First-principles data

trigonal TlMgSbBr$_{6}$ (P312)
functional: PBEsol
E$_{form}$: -1.1 eV atom⁻¹

trigonal SrCd$_{2}$As$_{2}$ (P$\bar{3}$m1), +1.6% [0001] uniaxial strain
functional: SevenNet-0 (machine-learned potential)
volume per atom: 27 Å3/atom

Ta4MoIr3 (I4/mmm)
functional: HSE06
DOS near E$_{F}$ (about ±0.2 eV): 0.661 states/eV per atom

tetragonal Hg$_{2}$Zn$_{2}$SeTe$_{3}$ (P$\bar{4}$m2)
functional: HSE06
calculated density: 6.776 g/cm^3
average nearest-neighbour interatomic distance: 2.676 Å
unit-cell parameter a: 4.411 Å
c: 12.51 Å
avg. NN distance at the Hg site (4 neighbors): 2.811 Å